First-principles data

* β-Mg3As2 in P-3m1, -2% biaxial strain in the (10-10) plane: HSE06@PBE theoretical smallest direct gap 1.661 eV; vs lab value: unstrained Mg3As2 (cubic, Ia-3): band gap = 2.6 eV
* ordered AlP0.5As0.5 in R3m, -3% biaxial strain in the (0001) plane, other dimensions held: DFT-PBE theoretical smallest direct gap 2.092 eV
* anatase TiO2 in I4_1/amd, +2% uniaxial strain along [110]: GW (G₀W₀@PBEsol) theoretical smallest direct gap 3.984 eV; vs lab value: unstrained TiO2 (anatase, I41/amd): smallest direct gap = 3.5 eV
* zinc-blende AlP in F-43m: HSE06@PBE theoretical smallest direct gap 4.145 eV; vs lab value: smallest direct gap = 3.63 eV (zincblende, at zone centre, extrapolated to 0 K)
* NaCa2LaTi4O12 in P-42m, -0.8% biaxial strain in the (100) plane: DFT-PBE theoretical smallest direct gap 1.917 eV
* SnF2Br2 in Cmmm, +2.4% biaxial strain in the (010) plane: DFT-HSE06 theoretical smallest direct gap 2.692 eV
* La3Y3TaNbSe14 in P1: DFT-PBE theoretical smallest direct gap 0.723 eV
* ordered Ba0.5Sr0.5ZrO3 in P4/mmm: HSE06@PBE theoretical smallest direct gap 5.444 eV